DFT (PBE) gives GeBi$_4$Te$_7$ [P$\bar{3}$m1, no. 164] an effective mass of electrons of 0.11 m_e. Experimentally, GeBi4Te7 (P-3m1) has an electron mass of 0.27 m_e (conductivity mass, strongly degenerate n-type, reflectivity).

HSE06@PBE predicts that ordered Si$_{0.5}$Ge$_{2.5}$N$_4$ [Pm, no. 6] has a calculated E$_{gap}$ of 4.0 eV.

RPBE gives ordered AlIn$_{0.5}$Ga$_{0.5}$O$_3$ [P$\bar{6}$m2, no. 187] a calculated E$_{gap}$ of 2.0 eV.

DFT (r2SCAN) predicts that InAlO$_3$ [Pm$\bar{3}$m, no. 221] has a formation energy per atom of -2.1 eV per atom.

DFT (PBEsol) gives Ca$_6$MgTl [R$\bar{3}$m, no. 166] (+3% biaxial strain in the (0001) plane, other dimensions held) a DOS within ~0.2 eV of E$_F$ of 0.871 states/eV per atom, an E(ε) − E(0) of 9.579 meV per atom and an average in-plane stress (tensile positive) of 1.547 GPa.

DFT (PBEsol) gives Sn$_3$CO$_8$ [C2, no. 5] (remark: doubtful) a directionally averaged hole effective mass (harmonic mean) of 3.047 m_e.

PBEsol0 predicts that ordered AlP$_{0.25}$As$_{0.75}$ [Amm2, no. 38] has a calculated smallest direct gap of 2.807 eV.

rev-vdW-DF2 predicts that ordered W$_{0.25}$Mo$_{0.75}$Se$_{1.25}$Te$_{0.75}$ [P3m1, no. 156] has a cell volume per atom of 22 Å^3/atom.

PBE+D3(BJ) predicts that ordered GaP$_{0.5}$Sb$_{0.5}$ [P3m1, no. 156] has a cell volume per atom of 25 Å^3/atom.

SevenNet-l3i5+D3(BJ) (machine-learned potential) gives ordered Ge$_{2.5}$Sn$_{0.5}$N$_4$ [I$\bar{4}$, no. 82] a lowest optical phonon frequency at Γ (imaginary shown as negative) of 101.8 1/cm.

DFT (r2SCAN) gives orthorhombic KCNS (remark: doubtful) an effective mass of electrons of 0.86 m_e.

PW91 predicts that Zr3HfO8 [Amm2] (-2% uniaxial strain along [100]) has a calculated E$_{gap}$ of 4.0 eV.

DFT (r2SCAN) predicts that La$_2$TiFeO$_6$ [P4/mmm, no. 123] has a magnetic moment per atom of 0.4 Bohr magnetons per atom.

DFT (PBEsol) predicts that NbTa$_2$Ge$_2$Si$_4$ [C2, no. 5] (remark: doubtful: it includes the strain energy of another functional's geometry) has a formation energy per atom of -0.5 eV per atom.

DFT (r2SCAN) predicts that Ti$_2$TaCo$_3$ [Cm, no. 8] (-1.6% uniaxial strain along [001]) has a cell volume per atom of 13 Å^3/atom.

WC gives ordered Sn$_{0.5}$Ge$_{0.5}$O$_2$ [Cmmm, no. 65] (-3% biaxial strain in the (010) plane) an effective mass of electrons of 0.21 m_e.